First-principles data

According to HSE06 ΔSCF on r2SCAN+rVV10 geometries, a Hf atom (in C6H15HfN2; bonded to 2 N and C, and to 2 O of the surface) of the adsorbed product of the step O-Hf(NEtMe)3* → O-Hf(NEtMe)(NMeCHMe)* + HNEtMe (earlier: Hf(NEtMe)4 binds at O-H and loses NEtMe as HNEtMe) on (101) face of alpha-cristobalite SiO2 carrying 4.9 hydroxyls per square nanometre as single silanols (θ = 0.61 nm⁻²) (remark: not checked against measurements; the product may have lower forms; less sure for a transition metal in a compound) has a core-level Hf 4f7/2 binding-energy shift (relative to Hf bonded to 4 N in gaseous Hf(NEtMe)4) of 0.70 eV.

At the PBEsol ΔSCF on r2SCAN+rVV10 geometries level, a surface Hf atom (bonded to 6 O, and to O of the adsorbate; 1.9 Å below the adsorbate-free surface's top heavy atom; one of 2 alike) beside intact adsorbed tricarbonyl(1,3-cyclohexadiene)ruthenium on (-111)-oriented monoclinic HfO2 after surface hydroxylation (2.3 × 10¹⁴ terminal and 2.3 × 10¹⁴ bridging OH groups/cm²) (θ = 0.76 nm⁻²) (remark: its lab check passed, but had no case like this; less sure for a transition metal in a compound) shows a core-level Hf 4f7/2 binding-energy shift (relative to the substrate's own line) of 0.20 eV.